Computed values

Calculations on TiNbSb (space group I4mm) with vdW-DF-cx yield a volume of 18.5 Å³ per atom.
Calculations on Na2CdGeS4 (space group Pmn21) with r²SCAN yield a photon energy at which the absorption coefficient reaches 10 μm⁻¹ of 3.688 eV, a reflectivity at 589 nm of 14.76 %, a real part of the complex refractive index at 589 nm of 2.248, a real part of the complex refractive index at 193 nm of 2.293 and an optical constant k at λ = 193 nm of 1.378.
Calculations on hexagonal Te2Se (space group P63mc) with r2SCAN+rVV10 yield a harmonic average of the effective mass of holes over crystal directions of 0.287 m_e.
With GGA-PBEsol, we obtain for CoIrNiSi6 (space group P3m1) a volume of 13.6 Å³ per atom.